Formula & Symmetry & Method & Computed E_g [eV] \\
\hline
K2LiSb & R3m & DFT (LDA) & 0.9 \\
Ti3Ir2NiGa2Al & Amm2 & hybrid DFT (HSE06) & 0.0 \\